Computed values

[DFT (PBEsol)] Cu2ZrS3, As substituting for S (next to 2 Cu and 2 Zr) in a sheet, 1 in 18 (remark: doubtful): work function = 5.52 eV
[BLYP] SrPdP (P6₃/mmc, No. 194), (11-20) surface plane, film thickness 6.1 Å: work function = 3.03 eV
[optB88-vdW] β-OsP4 (P-1), (001) surface, 4.7 Å film: work function = 5.10 eV
[DFT (r2SCAN)] MgScZr₂ (Pmm2, No. 25), (110) surface plane, film thickness 5.1 Å: work function = 3.65 eV
[MVS] BaSi (Pnma, No. 62), (010) surface plane, film thickness 4.1 Å: work function = 1.89 eV
[r2SCAN+D3(BJ)] TaSSe (R3m, No. 160), two-dimensional structure, thickness of 4 layers (remark: doubtful): work function = 5.88 eV
[HISS] Ta2NbWC3 (R3m), (11-20) surface, 7.7 Å film: work function = 4.01 eV
[N12-SX] IrSb2 (P21/c), (001) surface, 6.1 Å film (remark: doubtful): work function = 3.98 eV
[DFT (r2SCAN)] MgNi₂Si₂, (100)-oriented film, ca. 11 Å thick, in the ordered crystal's own setting: work function = 4.66 eV
[BEEF-vdW] Ge₆SnSe₈, substitutional I on the Se site (site 4 of 4) in a sheet, sublattice concentration 1/16 (remark: doubtful): work function = 4.90 eV
[DFT (r2SCAN)] PtAg (P4/nmm, No. 129), (110) surface plane, film thickness 7.9 Å: work function = 4.83 eV
[PBEsol+D3] AgCuO2 (P21/c), (001) surface, 9.6 Å film: work function = 5.58 eV
[hybrid DFT (HSE06)] Ti₂PtAl₃ (P6₃/mmc, No. 194), (10-10) surface plane, film thickness 4.5 Å (remark: doubtful): work function = 4.15 eV
[SOGGA] Pb₅S₃Te₂ (R-3m, No. 166), (010) surface plane, film thickness 6.5 Å: work function = 4.25 eV
[DFT (PBEsol)] TiMoN (I41md), (110) surface, 5.9 Å film: work function = 3.60 eV
[hybrid DFT (HSE06)] Mg₄In₂N (I4₁/amd, No. 141), (110) surface plane, film thickness 7.7 Å: work function = 3.62 eV